Computed values

Task: estimate the detailed balance with unit sticking on rev-vdW-DF2 result for the N<sub>2</sub> adsorbate on W(110) (remark: this method missed its lab check on binding energies).
Answer: desorption rate constant at 200 °C, log10(k/s⁻¹) -1.6, desorption rate constant at 300 °C, log10(k/s⁻¹) 1.5 and desorption rate constant at 400 °C, log10(k/s⁻¹) 3.6

Q: What does DFT-PBEsol give for substitutional C at the O site in orthorhombic Hf<sub>0.5</sub>Zr<sub>0.5</sub>O<sub>2</sub> between TiN(111) electrodes with an excess of 5.6 O per nm² (site coordinated to 2 Hf and 3 Ti, 1.4 Å from the electrode's surface plane at interface 1, 6.3×10¹³ cm⁻²) (remark: one site in one model)?
A: The Bader electrons gained by the electrode from the defect is -0.55 and the QTAIM atomic charge of C is -1.87 e.

Task: estimate the RPBE//rev-vdW-DF2 result for the reaction CH3CNHC* → CH3CNC* + H* on Ru(10-15).
Answer: activation energy (E<sub>a</sub>) relative to the adsorbed reactant state 1.27 eV

Q: What does rev-vdW-DF2//r2SCAN+rVV10 give for the reaction [C2H3O2]* + Ru(cymene)(chd) → [C2H3O2]Ru(cymene)* + chd (Ru(cymene)(chd) = (1,3-cyclohexadiene)(p-cymene)ruthenium) at a full inhibitor layer of acetic acid (bound by AcOH + OH* → C2H3O2* + H2O; 3.4 per nm²), less one molecule per cell, on amorphous SiO2 with 4.1 OH per nm² (1.45 nm² cell) (remark: not checked against measurements; from a constrained structure, not a true saddle; one patch of a glass that a learned potential made; the slab has a lower form; the true top may be higher)?
A: The E<sub>TS</sub> relative to the separated reactants is 2.22 eV and the barrier height measured from the adsorbed state is 3.06 eV.

Q: What does hybrid DFT (HSE06) give for oxygen vacancy in a metal-insulator-metal structure with amorphous Al<sub>2</sub>O<sub>3</sub> and Pt(111) electrodes (site coordinated to 2 Al and 1 Pt, 2.2 Å from the electrode's surface plane at interface 2, 9.9×10¹³ cm⁻²) (remark: one site in one model; run without spin)?
A: The Bader electrons gained by the electrode from the defect is 1.11.

Q: What does PBE0-D3(BJ)//ωB97X-D3(BJ) give for gaseous V(OiPr)3 (name: triisopropoxovanadium) (remark: the singlet is spin-contaminated, so the true gap may differ much)?
A: The singlet–triplet electronic energy gap (E<sub>S</sub> − E<sub>T</sub>) is 0.32 eV.

Task: estimate the optB88-vdW//rev-vdW-DF2 result for Ni(tmeda)Cl adsorbed on Ni/Si-terminated NiSi(111) (tmeda: tetramethylethylenediamine) (remark: the same calculation in rev-vdW-DF2 missed its lab check).
Answer: formation energy referenced to solid Ni and gas-phase CH<sub>4</sub>, NH<sub>3</sub>, HCl and H<sub>2</sub> 2.19 eV

Q: What does r2SCAN+rVV10 give for Ti(OMe)4 adsorbed on Si(100)-(2×1), with one H on each dimer atom (non-dissociative adsorption, θ = 0.85 nm⁻²)?
A: The surface deformation energy is 0.01 eV, the deformation energy of the adsorbate is 0.05 eV, the interaction energy (E<sub>int</sub>) of the distorted fragments, adsorbate and surface is -0.58 eV and the nonlocal correlation contribution to the adsorption energy (dispersion) is -0.39 eV.

Task: estimate the DFT-PBEsol result for wurtzite Al<sub>0.75</sub>Sc<sub>0.25</sub>N co-doped with Zn (2.08% of cation sites) and Hf (2.08% of cation sites) (zero pressure, one Al<sub>34</sub>Sc<sub>12</sub>HfZnN<sub>48</sub> SQS).
Answer: longitudinal acoustic velocity along c (open circuit) 8.63 km s⁻¹

Task: estimate the DD-r2SCAN result for F on O's site next to interstitial H in theta-Al2O3 (C2/m) (in its lowest form at each charge) (remark: not checked against measurements).
Answer: lowest principal value of the defect elastic dipole, q = -2, Fermi energy at the valence-band maximum (expansion positive) 6.3 eV, intermediate principal double-force moment of the defect (elastic dipole, positive = expansive), charge -2, Fermi level at the top of the valence band 12.2 eV and highest principal component of the elastic dipole tensor, P<sub>max</sub> (charge state -2, Fermi level at the valence band maximum, positive for expansion of the host) 24.3 eV

Q: What does PBEsol on rescaled r2SCAN geometries give for a free-standing 1.29 nm thick (100) film of NiAl (Pm-3m) (9 atomic layers, both faces Al-terminated, with 6.1 O atoms/nm² adsorbed in an ordered layer on the top face) (remark: this method missed its lab check on elements' work functions)?
A: The WF (avg. of top and bottom faces) is 4.70 eV.

Task: estimate the RPBE//r2SCAN+rVV10 result for the reaction Ni* + 2 Cl* + 2 PEt3(g) → Ni vacancy + NiCl2(PEt3)2(g) at a top Ni atom (originally bonded to 5 Cl) on (10-14) facet of NiCl<sub>2</sub> (A = 1.44 nm² per surface cell) (remark: not checked against measurements; another spin state is close in energy).
Answer: overall reaction energy per atom removed -0.92 eV